Calculated properties

We ran a mean-field microkinetic model on r2SCAN+rVV10//rev-vdW-DF2 (worse than guessing on published processes) on thermal ALD of MoSi2 on Si-terminated tetragonal MoSi2(112) from Mo(N(CH3)2)4, then SiCl4, then H2 (doses: 10 Pa for 2 s then 100 Pa for 10 s then 100 Pa for 10 s, with 5 s purges) (remark: this model missed its lab check; growth from the precursor alone may be false; the model has no sink for the precursor's carbon, so any that stays limits growth; self-limited growth, off the film's composition) and found that its net Mo growth per cycle (200 °C) is 0.97 atoms/nm².

We ran a mean-field microkinetic model on RPBE//rev-vdW-DF2 (worse than guessing on published processes) on thermal ALD Mo2N from Mo(CO)6 + H2 + NH3 (in that order) on Mo/N-terminated β-Mo2N(001) (doses: 10 Pa for 2 s then 100 Pa for 10 s then 100 Pa for 10 s, with 5 s purges) (remark: this model missed its lab check; the model lacks some of a nitride's states, so a lack of growth may be false; growth from the precursor alone may be false; the model has no sink for the precursor's carbon, so any that stays limits growth; saturation is unsure, as dense layers rebuild the surface; self-limited growth, off the film's composition, with solid Mo2C favoured; not yet steady) and found that its net Mo growth per cycle (100 °C) is 0.33 atoms/nm² and its net N growth per cycle (100 °C) is 0.00 atoms/nm².

When Mo thermal ALD on Mo(111) (precursor: Mo(C6H5C2H5)2, reactant: NH3) (doses: 10 Pa for 2 s then 100 Pa for 10 s, with 5 s purges, PhEt: ethylbenzene) is calculated with a mean-field microkinetic model on RPBE//rev-vdW-DF2 (worse than guessing on published processes) (remark: this model missed its lab check; the precursor already loosens a ligand as it lands; the model has no sink for the precursor's carbon, so any that stays limits growth; saturation is unsure, as dense layers rebuild the surface; no growth of Mo; that may be false, as this functional puts deposition too far uphill), the net Mo growth per cycle (100 °C) is 0.00 atoms/nm², the net Mo growth per cycle (200 °C) is 0.00 atoms/nm², the net Mo growth per cycle (300 °C) is 0.0085 atoms/nm² and the net Mo growth per cycle (400 °C) is 0.021 atoms/nm².

We ran a mean-field microkinetic model on r2SCAN+rVV10//rev-vdW-DF2 (worse than guessing on published processes) on thermal ALD of Mo5Si3 on Si-terminated Mo5Si3(110) from MoCl4, then SiHCl3, then H2 (doses: 10 Pa for 2 s then 100 Pa for 10 s then 100 Pa for 10 s, with 5 s purges) (remark: this model missed its lab check; some by-products' volatility is assumed; no growth of Mo5Si3, with solid MoCl2 favoured; that may be false, as this functional puts deposition too far uphill) and found that its net Mo growth per cycle (100 °C) is 0.00 atoms/nm² and its net Si growth per cycle (100 °C) is 0.00 atoms/nm².